rhombohedral CsGeBr3 in R3m, (11-20) surface, 4.0 Å film by PBE0@PBE => electron affinity 2.14 eV
CoCuAl in No. 107, (110) facet, 4.0 Å film by WC => work function 4.42 eV
W3Re in No. 71, (010) facet, 6.6 Å film by LDA => work function 5.12 eV
In2AlAsSb2 in No. 156, (11-20) facet, 6.7 Å film by PBE => electron affinity 4.45 eV
CoNiSi2 in No. 4, (100) facet, 4.4 Å film by PBE => work function 4.73 eV
WMoSe2Te2 in No. 187, substitutional Bi on the Mo site (Bi_Mo), 1 in 4 by rev-vdW-DF2 => cell length a 3.537 Å, cell length c 13.27 Å, average distance from the impurity site to the 6 nearest atoms 2.803 Å, volume change per atom 4.905 %
Zn2SnGeN4 in No. 7 by PBE0@PBE => computed band-gap energy 2.74 eV
manganese disulfide in No. 227, (001) facet, 4.7 Å film by PBEsol => mean density of states in a window of roughly ±0.2 eV centred on E_F 0.527 states/eV per atom, spin polarization near the Fermi level -5.54 %, largest single-site spin moment (m_max) 1.464 μ_B